First-principles data

intermetallic Cu2GaAl2 in P3m1
functional: PBE
electronic DOS in a window of about ±0.2 eV centered on the Fermi energy: 0.314 states/eV per atom

molybdenum gallium boride MoGa2B2 in Imm2
functional: PET-OMat-S (machine-learned potential)
remark: without LO-TO splitting
ω_max(Γ): 809 cm-1